First-principles data

C2 Nb1 V2 [#166] by LDA → volume 10.8 Å³/atom
O4 Si1 Ti1 [#65] by evGW0@r²SCAN → calculated band gap 3.30 eV
Ta4Ru3 [P6/mmm] by r2SCAN → calculated band gap 0.00 eV
Be1 P2 Si1 [#122] by LDA → formation energy -0.39 eV/atom
MgCaO2 [Pmmn] by PBEsol → lowest optical phonon at the zone centre (negative if imaginary) 115.0 cm⁻¹
Ba1 Mg1 S2 [#63] by GW (G0W0 from PBEsol) → calculated band gap 3.58 eV
In6 S2 Se2 Te5 [#12], at the lattice parameters of Sb6S2Se2Te5 by r2SCAN → density of states within about 0.4 eV of the Fermi level 0.223 states/eV per atom
Mn2FeAl [F-43m] by PET-OMat-S (machine-learned potential) (remark: without LO-TO splitting) → highest zone-center phonon frequency 366 cm-1
I3 K1 Rb2 [#164] by PBEsol → volume 46.7 Å³/atom
Cr1 Mo2 Pt8 W1 [#139] by r²SCAN-L → volume 15.3 Å³/atom
Ag1 Ca1 I1 Se1 [#166] by r²SCAN+D3(BJ) → lowest optical phonon at the zone centre (negative if imaginary) 29.82 cm⁻¹
Al2 Cu1 Ti1 [#123] by r2SCAN (remark: without LO-TO splitting) → highest zone-center phonon frequency 387 cm-1